formula; space group; system; theory; longest distance from K to its first shell of neighbours [Å]; strain normal to the (001) plane [%]
K2TaVO6; Amm2; -2.25% biaxial strain in the (001) plane; PBEsol; 2.828; 1.718